Task: estimate the HSE06 result for tetragonal RaAc2PdO5 (P4/mbm).
Answer: calculated direct band gap 4.24 eV, calculated band-gap energy (incl. SOC) 4.20 eV and calculated minimum direct band gap with spin-orbit coupling 4.21 eV